Computed values

formula  space group  system  functional  remark  result
Pd2AgB  R3m  -  r2SCAN  -  DOS near EF (about ±0.2 eV) 0.226 states/eV per atom; Fermi velocity averaged over the Fermi surface 8.037 10⁵ m/s; free-carrier plasma energy averaged over all directions 5.732 eV; in-plane Drude plasma frequency 5.184 eV; c-axis unscreened plasma energy 6.697 eV; orientationally averaged ρλ figure of merit 13.91 10⁻¹⁶ Ω m²
Hg4SnSe5  I-4  -  MACE-MPA-0 (machine-learned potential)  -  E_form -0.2 eV per atom
ordered K0.5Na0.5SbO2  C2  -  r2SCAN  -  cell volume per atom 18 Å³/atom
ordered MgS0.2Se0.8  Immm  -  PET-OMAD-S (machine-learned potential)  -  G_VRH 43.51 GPa; Young's modulus E in the Hill approximation 106.6 GPa; ν_VRH 0.225; longitudinal wave velocity of the polycrystalline aggregate 5.557 km/s; transverse sound velocity vt of the polycrystalline aggregate 3.310 km/s; Debye temperature from elastic wave velocities 404.4 K
Ru3Ta2Sc  P4/mmm  on the lattice of LaTa2Ru3  PBEsol  -  DOS near EF (about ±0.2 eV) 0.690 states/eV per atom; free-carrier plasma energy averaged over all directions 3.826 eV; in-plane Drude plasma frequency 3.227 eV; c-axis unscreened plasma energy 4.807 eV; orientationally averaged ρλ figure of merit 14.14 10⁻¹⁶ Ω m²; basal-plane ρλ 23.21 10⁻¹⁶ Ω m²
MgInGa4S8  F-43m  -  MS-PBEl  -  DOS near EF (about ±0.4 eV) 0.194 states/eV per atom
Sb3AsO4F4  P1  -  DD-RSH-CAM  -  calculated lowest direct bandgap 6.104 eV
gamma-InSe  R3m  -  PET-OMat-S+D3(BJ) (machine-learned potential)  -  cell volume per atom 29 Å³/atom
Cs2KSc3Te6  C2/m  -  PBEsol  -  directionally averaged hole effective mass (harmonic mean) 0.273 mₑ; G_VRH 18.56 GPa; Young's modulus E in the Hill approximation 46.73 GPa; ν_VRH 0.259; longitudinal wave velocity of the polycrystalline aggregate 3.390 km/s
HfZr2VN4  Pmmm  -  r2SCAN  -  density 8.499 g/cc; average distance from each atom to its closest neighbor 2.235 angstrom; a 3.206 angstrom; unit cell dimension b 4.499 angstrom; lattice parameter c 6.338 angstrom; average V-site bond length (6 nearest neighbors) 2.260 angstrom
Al2Co3Ge2  Immm  -  PBEsol  -  cell volume per atom 13 Å³/atom
ZrTiPd2Cu2In2  P-4m2  -  PBEsol+DMFT  -  largest screened d-shell local moment in the paramagnetic phase 0.149 μ_B; maximum equal-time d-shell moment 1.648 μ_B; m*/m_band 1.099
ordered ZnZr0.5Ti0.5  P4mm  -  WC  -  DOS near EF (about ±0.2 eV) 0.822 states/eV per atom; Fermi velocity averaged over the Fermi surface 2.883 10⁵ m/s
AlIrPt2Co2  P4mm  on the lattice of Co2Pt2NiAl  PBEsol  -  DOS near EF (about ±0.2 eV) 1.032 states/eV per atom; DOS spin polarization near EF -33.40 %; highest spin magnetic moment among all atomic sites 1.787 μ_B
Hf2GeN4  I-42d  -1.2% uniaxial strain along [001]  DD-RSH-CAM  -  calculated lowest direct bandgap 3.097 eV
AuMoZr2  Fm-3m  +3% biaxial strain in the (001) plane  HISS  -  calculated band gap Eg 0.0 eV
Hf3Se3S2Te  P1  -  rVV10  -  directionally averaged hole effective mass (harmonic mean) 0.311 mₑ; G_VRH 21.41 GPa; Young's modulus E in the Hill approximation 52.85 GPa; ω_max(Γ) of the simulation cell 289.8 cm-1; enthalpy of mixing ΔH_mix from the R3 end members Hf3Se5Te and Hf3S5Te 0.216 meV/atom; ν_VRH 0.234
CdI2-type SiS2  -  +1% uniaxial strain along [11-20]  PET-OMAD-S+D3(BJ) (machine-learned potential)  -  direction-averaged lattice contribution to the thermal conductivity at 300 K 29.63 W/m·K; 300 K lattice thermal conductivity (LTC) transverse to the c axis 42.19 W/m·K; lattice thermal conductivity parallel to c (300 K) 4.517 W/m·K; average κL at 300 K (isotopically pure) 30.16 W/m·K
Nb3Si5As  C2  -  r2SCAN  without LO-TO splitting  highest Γ-point phonon frequency 397 cm-1
AlNi2Ta  Immm  -  r2SCAN  -  cell volume per atom 13 Å³/atom
Na2PdF3Br  Amm2  -  AM05  -  E_form -1.9 eV per atom
AlCdCuS3  Cm  -1% biaxial strain in the (001) plane  HSE06  -  cell volume per atom 21 Å³/atom
NiV3Hf2  R-3m  -  vdW-DF-cx  -  DOS near EF (about ±0.2 eV) 0.946 states/eV per atom
ordered Mo0.5W0.5Ge2  Cmmm  -  PET-MAD-S 1.6 (machine-learned potential)  -  cell volume per atom 15 Å³/atom
TiCdSeO6  P312  -  LDA+U  -  cell volume per atom 11 Å³/atom
Pt3SSe2Te3  P3m1  -  r2SCAN+D3(BJ)  -  DOS near EF (about ±0.2 eV) 0.272 states/eV per atom
Mg3Sn3Zn2O8  P4mm  -  HSE06  -  electron effective mass m* 0.37 mₑ
GaCuPtMg  F-43m  -  LDA (VWN)  -  DOS near EF (about ±0.2 eV) 0.301 states/eV per atom; Fermi velocity averaged over the Fermi surface 10.60 10⁵ m/s
GeZr2O6  Cm  -  r2SCAN+D3(BJ)  -  electron effective mass m* 0.75 mₑ
ZrZnIn2N4  Pm  -  WC  -  calculated band gap Eg 0.6 eV
SnRbSb  R3m  on the lattice of RbSnAs  r2SCAN  -  average distance from each atom to its closest neighbor 3.068 angstrom; average Sb-site bond length (3 nearest neighbors) 2.819 angstrom
Sc2Ir  I4/mmm  -  optPBE-vdW  without LO-TO splitting  highest Γ-point phonon frequency 260 cm-1